Calculated properties

Compound; Case; Functional; Remark; Result
Si dangling bond (backed by two Si and one O) near the interface of SiO2 on Si(001) (model 3); 0.8 Å into the Si from interface 2; TASK; "one site in one model; the same calculation in HSE06 failed its lab check"; transition level above valence band of Si (+1/0) 0.33 eV
O vacancy near the interface of HfO2 on SiO2 on Si(110); 4.8 Å into the amorphous HfO2 from interface 2, the first interface of SiO2 with HfO2, at a site bonded to 3 Hf; HISS; "one site in one model; not converged with the cell's size; a lower structure may be missing; the same calculation in HSE06 missed its lab check"; transition level above valence band of Si (+2/+1) 1.03 eV